Q: What does DFT-r2SCAN give for orthorhombic ZrPt₄Hg₃Au (space group Fmm2) (remark: doubtful: the cell and its end members may not have kept one structure)?
A: The E_mix (ref. ZrPt₄Au₄ and ZrPt₄Hg₄, both I4/mmm) is -1.841 meV per atom.